At the WC level, LiCo2Si (Fm-3m, No. 225) shows a lowest optical phonon at the zone centre (negative if imaginary) of 259.7 cm⁻¹. At the r²SCAN level, BaLi2HfSe3S (Cm, No. 8) shows a lowest optical phonon at the zone centre (negative if imaginary) of 67.83 cm⁻¹, a mean electronic relative permittivity of 4.825 and a long-wavelength refractive index (mean over directions) of 2.197. At the LDA level, H5NI2 (Imm2) shows a lowest optical phonon at the zone centre (negative if imaginary) of 53.92 cm⁻¹. According to r²SCAN+D3(BJ), Ba4SbTe2Cl (I4/mmm) has a lowest optical phonon at the zone centre (negative if imaginary) of 40.01 cm⁻¹. According to r²SCAN, Ti2ZnGe3 (Amm2) has a lowest optical phonon at the zone centre (negative if imaginary) of 89.17 cm⁻¹. At the r²SCAN level, vanadium monoselenide (VSe) (P63/mmc, No. 194) (+1% uniaxial strain parallel to [0001]) (remark: not the ground state) shows a lowest optical phonon at the zone centre (negative if imaginary) of 148.6 cm⁻¹. At the r²SCAN level, BaAg2TiF8 (P2/m) shows a lowest optical phonon at the zone centre (negative if imaginary) of 42.17 cm⁻¹, a mean electronic relative permittivity of 2.754 and a long-wavelength refractive index (mean over directions) of 1.660. At the GGA-PBEsol level, FeNiP (P-62m, No. 189) shows a lowest optical phonon at the zone centre (negative if imaginary) of 117.8 cm⁻¹. At the HSE level, LaPt2Ge2 (I4/mmm, No. 139) shows a lowest optical phonon at the zone centre (negative if imaginary) of -48.24 cm⁻¹. According to GGA-PBEsol, primitive-mixed CuAu copper zinc tin sulfide (-3.6% (001) biaxial strain) has a lowest optical phonon at the zone centre (negative if imaginary) of 62.58 cm⁻¹. At the HSE level, VNiIrPt (Pmmm, No. 47) (remark: doubtful) shows a lowest optical phonon at the zone centre (negative if imaginary) of 117.0 cm⁻¹. At the MACE-MPA-0 (machine-learned potential) level, MgLa3Y2 (P4/mmm) (+0.75% uniaxial strain along [110]) shows a lowest optical phonon at the zone centre (negative if imaginary) of 50.19 cm⁻¹. According to HSE, zircon-type lutetium orthovanadate (I41/amd, No. 141) (+0.8% (001) biaxial strain) has a lowest optical phonon at the zone centre (negative if imaginary) of 104.0 cm⁻¹. At the LDA level, W2GaP (P4mm, No. 99) shows a lowest optical phonon at the zone centre (negative if imaginary) of 134.4 cm⁻¹. According to r²SCAN, Au4Cd2Sn3BiSb2 (I-42m, No. 121) has a lowest optical phonon at the zone centre (negative if imaginary) of 29.58 cm⁻¹. At the MACE-MPA-0 (machine-learned potential) level, CdZn3S3Te (P3m1) (at 0.5 GPa) shows a lowest optical phonon at the zone centre (negative if imaginary) of 33.02 cm⁻¹.